First-principles data

w-AlN, N antisite on the Al site, charge +1, spin 1/2, about Cs symmetry, nucleus: N with 1 N at 1.45 Å and 3 Al at 1.98 to 2.09 Å, 1.45 Å from the atom with the most spin, mean of 2 alike
functional: HSE
principal ¹⁴N hyperfine value (smallest in size): -2.42 MHz
principal ¹⁴N hyperfine value (middle in size): -3.19 MHz
principal ¹⁴N hyperfine value (largest in size): 11.1 MHz
core-polarization part of the isotropic ¹⁴N hyperfine coupling: -3.24 MHz

wurtzite GaN [P63mc], vacancy of Ga next to interstitial H, charge -1, spin 1/2, about C1 symmetry, nucleus: N with 4 Ga at 1.95 to 1.96 Å, 2.98 Å from the atom with the most spin, the lower in isotropic coupling's size of 2 such
functional: HSE
principal ¹⁴N hyperfine value (smallest in size): 2.48 MHz
principal ¹⁴N hyperfine value (middle in size): 2.49 MHz
principal ¹⁴N hyperfine value (largest in size): 8.33 MHz
core-polarization part of the isotropic ¹⁴N hyperfine coupling: -1.82 MHz

beta-N4Si3, N-site vacancy, charge -2, spin 1/2, on the N site with 3 Si at a mean 1.74 Å, about Cs symmetry, nucleus: N with 3 Si at 1.71 to 1.81 Å, 3.79 Å from the atom with the most spin, mean of 2 alike
functional: HSE
principal ¹⁴N hyperfine value (smallest in size): 3.34 MHz
principal ¹⁴N hyperfine value (middle in size): 3.43 MHz
principal ¹⁴N hyperfine value (largest in size): 4.74 MHz
core-polarization part of the isotropic ¹⁴N hyperfine coupling: -0.16 MHz

h-BN [P63/mmc], interstitial H, at the measured lattice, charge 0, spin 1/2, about C3v symmetry, nucleus: N with 3 B at 1.45 Å, 2.0 Å from the atom with the most spin
functional: HSE
remark: this charge is never the stable one
principal ¹⁴N hyperfine value (smallest in size): 9.26 MHz
principal ¹⁴N hyperfine value (middle in size): 9.26 MHz
principal ¹⁴N hyperfine value (largest in size): 23.4 MHz
core-polarization part of the isotropic ¹⁴N hyperfine coupling: -4.30 MHz